the aqueous cleavage of the Si-N bond of Si(OSi(OH)3)(OH)2-NHSiH3 (a cluster model of nitride with silica on it) by H2PO4⁻, 3 further explicit waters, etchant at 1 mol/L, associative path; PBE0-D3(BJ)/SMD//B3LYP-D4 (remark: this method missed its lab check; the change with temperature is unreliable; ωB97M-V's Si-N barriers are far below those from measured etch rates); log10 of the Eyring rate per bond in s⁻¹ (80 °C, 1 mol/L of etchant) 5.6; log10 of the Eyring rate per bond in s⁻¹ (160 °C, 1 mol/L of etchant) 5.1